Computed values

1. Ag₃In₄ (#139): DFT (PBEsol) (remark: doubtful: it includes the strain energy of another functional's geometry) formation energy 0.00 eV/atom
2. N₃Ti₂Zr (#164), at p = 7.5 GPa: DFT (PBEsol) change in volume -2.481 %
3. GePb (#216): r2SCAN meta-GGA density of states within about 0.2 eV of the Fermi level 0.135 states/eV per atom
4. GeSiW (#107), +1.5% (001) biaxial strain, out-of-plane dimension fixed: LAK density of states within about 0.2 eV of the Fermi level 0.084 states/eV per atom, energy relative to the unstrained cell 9.926 meV/atom, mean in-plane stress, positive in tension 7.196 GPa